Calculated properties

formula & case & method & remark & isotropic part of the ⁶⁷Zn hyperfine interaction [MHz] & zinc-67 principal hyperfine parameter A of smallest magnitude [MHz] & intermediate-magnitude principal value of the ⁶⁷Zn hyperfine tensor [MHz] & ⁶⁷Zn hyperfine coupling Azz (largest-magnitude principal value) [MHz] \\
\hline
low-density amorphous InGaZnO4 (5.53 g/cm³) & Zn atom (neighbours O at 1.93, 1.96, 1.99 and 2.11 Å; H at 1.72 Å; nearest metal Ga at 2.67 Å; 1.72 Å from the defect) at interstitial H (charge 0; as H on metal; nearest metals Zn at 1.7 Å, Zn at 1.7 Å, Ga at 3.0 Å, Zn at 3.3 Å and In at 3.4 Å) & r2SCAN & a learned potential made the glass; the structure isn't a minimum in HSE06; the isotropic part lacks core polarization; this form is never the stable one in HSE06 & -41.8 & -32.4 & -33.2 & -59.9 \\